Simulation summary

compound; symmetry; system; theory; remark; near-Fermi-level density of states (DOS, window half-width ≈ 0.4 eV) [states/eV per atom]
orthorhombic platinum silicide; -; Na replacing Si (Na_Si), 1 in 16; DFT-HSE06; -; 0.179
Al2Pd; Fm-3m, cubic; Pb replacing Pd (Pb_Pd), 1 in 16; DFT-PBEsol; doubtful; 0.341